reaction N2H4* + O* → NH2NH* + OH* on Ru(0001) precovered with 9.8 O per nm², in-plane cell area 1.02 nm²
functional: optB88-vdW//rev-vdW-DF2
remark: not checked against measurements
reaction energy E_rxn, non-interacting separate adsorbates: -0.13 eV

elementary step (CH3)3CNH2* + * → CH3C(CH2)(CH3)NH2* + H* on Mo(110)
functional: r2SCAN+rVV10//rev-vdW-DF2
remark: not checked against measurements
reaction energy E_rxn, non-interacting separate adsorbates: -0.65 eV